Simulation summary

| Crystal | Symmetry | Case | Method | Remark | Result |
|---|---|---|---|---|---|
| GaAs | F-43m | ordered alloy with Y on 1 of 8 Ga sites, neutral Ga7YAs8 cell of symmetry F-43m, in tension along [111], other stresses relaxed | DFT (PBEsol) | not checked against measurements; earlier instabilities weren't tested | ideal tensile strength (ITS, first local maximum in true stress) 8.31 GPa; engineering strain corresponding to the ideal tensile strength 13.2 %; relative change in theoretical tensile strength σ_th vs. the pure host -35.3 % |
| TiN | Fm-3m | under a constant hydrostatic pressure of 8 GPa, in tension along [100], other stresses relaxed, stress and strain counted from the hydrostatic state | DFT (PBEsol) | not checked against measurements; in r2SCAN an instability sets in before the peak | ideal tensile strength (ITS, first local maximum in true stress) 42.1 GPa; engineering strain corresponding to the ideal tensile strength 15 % |